First-principles data

Compound & Case & Theory & Remark & Energy relative to the polar Pca21 phase [meV per formula unit] \\
\hline
(La, F)-codoped Pbcn Hf$_{0.5}$Zr$_{0.5}$O$_{2}$ with 3.12% of the cations replaced by La and 1.56% of the anions by F & fully relaxed, single Zr$_{16}$Hf$_{15}$LaO$_{63}$F SQS & r2SCAN+rVV10 & not checked against measurements & 81.9 \\